DFT results

Q: What does Boltzmann equation in r2SCAN+rVV10 give for ScGaTe3 (space group Cmc21)?
A: The r2SCAN BTE coherent share of κ_lat at room temperature is 1.93 %, the ratio of maximum to minimum directional lattice thermal conductivity at room temperature from the Boltzmann transport equation with the r2SCAN functional is 7.60, the κ_lat along the lowest-conductivity axis (T = 300 K, BTE, r²SCAN) is 0.75 W/m·K, the mean phonon Γ/ω at room temperature (r2SCAN BTE) is 1.41 % and the average lattice thermal conductivity at room temperature from the Boltzmann transport equation with r2SCAN is 3.34 W/m·K.

Task: estimate the Boltzmann equation in r2SCAN result for Zn2TeS (space group Cm).
Answer: r2SCAN BTE coherent share of κ_lat at room temperature 0.82 %, ratio of maximum to minimum directional lattice thermal conductivity at room temperature from the Boltzmann transport equation with the r2SCAN functional 1.27, κ_lat along the lowest-conductivity axis (T = 300 K, BTE, r²SCAN) 9.64 W/m·K, mean phonon Γ/ω at room temperature (r2SCAN BTE) 1.67 % and average lattice thermal conductivity at room temperature from the Boltzmann transport equation with r2SCAN 10.90 W/m·K

Task: estimate the Boltzmann equation in r2SCAN result for LuN3Zn3 (space group P6_3/mmc).
Answer: r2SCAN BTE coherent share of κ_lat at room temperature 5.51 %, ratio of maximum to minimum directional lattice thermal conductivity at room temperature from the Boltzmann transport equation with the r2SCAN functional 1.43, κ_lat along the lowest-conductivity axis (T = 300 K, BTE, r²SCAN) 5.25 W/m·K, mean phonon Γ/ω at room temperature (r2SCAN BTE) 2.75 % and average lattice thermal conductivity at room temperature from the Boltzmann transport equation with r2SCAN 6.77 W/m·K

Q: What does Boltzmann equation in r2SCAN give for C2CaO6Sr (space group Pmc2_1)?
A: The r2SCAN BTE coherent share of κ_lat at room temperature is 29.73 %, the ratio of maximum to minimum directional lattice thermal conductivity at room temperature from the Boltzmann transport equation with the r2SCAN functional is 1.31, the κ_lat along the lowest-conductivity axis (T = 300 K, BTE, r²SCAN) is 1.23 W/m·K, the mean phonon Γ/ω at room temperature (r2SCAN BTE) is 4.87 % and the average κ_L (r2SCAN, 300 K) is 1.47 W/m·K.